Simulation summary

Calculations on ordered TaTe0.25Se1.75 (space group No. 156) with rVV10 (remark: doubtful: the cell and its end members may not have kept one structure) yield a ΔH_mix relative to TaSe2 (P-3m1) and TaTe2 (P-3m1) of 5.745 meV/atom.